Calculated properties

Crystal  Space group  Theory  Magnetic moment per atom [μB per atom]
Sc2Be2C2O  R-3m  r2SCAN  0.00
Hg3S2Cl2  Cmcm  r2SCAN  0.00
Cu1 Rh1 Te1  No. 129  r2SCAN+rVV10  0.00
(C4H4N2)(C2I2)  C2/m  rev-vdW-DF2  0.00